First-principles data

## MgZnV2O6 in Amm2, spins up-up-down
r2SCAN0 results
remark: doubtful: the k-mesh, or the interpolation on it, may be too coarse
total energy difference ΔE relative to the FM-initialised state: -0.476 meV per V atom

## VPtSe2Te2 in Cm, spins up-up-down
LDA results
remark: doubtful
total energy difference ΔE relative to the FM-initialised state: 9.497 meV per V atom

## rutile VO<sub>2</sub>, 90° spin-spiral state
WC results
total energy difference ΔE relative to the FM-initialised state: 49.13 meV per V atom

## KGeVCl<sub>6</sub> in C2, no. 5, ↑↑↓↓ spin order
GGA-PBEsol results
remark: doubtful
total energy difference ΔE relative to the FM-initialised state: 81.89 meV per V atom